Formula & Symmetry & System & Theory & Calculated minimum direct band gap [eV] \\
\hline
InGaAl3As5 & Cm & (010) surface, 6.1 Å film & HSE06 hybrid DFT & 1.316 \\